Computed values

Y3Cu4Ge2Si2 in Immm; DFT-r2SCAN; minimum Cu–Si interatomic distance: 2.39 Å; minimum Cu–Ge interatomic distance: 2.54 Å; minimum Y–Si interatomic distance: 2.95 Å; minimum Y–Cu interatomic distance: 2.96 Å
CsCm2Ti2NbO10 in Cm; DFT-r2SCAN; formation energy: -3.2 eV per atom